* hydroxyl-covered monoclinic ZrO2(-111) with a bridging OH density of 4.5 × 10¹⁴ cm⁻², surface Zr atom (bonded to 6 O, and to O of the adsorbate; 1.3 Å below the adsorbate-free surface's top heavy atom) beside the adsorbed product of the step O-Hf(NEtMe)3* + H2O → O-Hf(NEtMe)2(OH)* + HNEtMe (earlier: Hf(NEtMe)4 binds at O-H and loses NEtMe as HNEtMe), at a coverage of 0.75/nm²: r2SCAN ΔSCF on r2SCAN+rVV10 geometries (remark: its lab check passed, but had no case like this; its calibration, in a metal, may not carry over; the product may have lower forms; less sure, as electrons probably drifted into a level that the hole pulls down; less sure for a transition metal in a compound) Zr 3d5/2 core-level binding energy (CLBE, from the surface's pre-adsorption vacuum level, aligned to one measured peak) 186.39 eV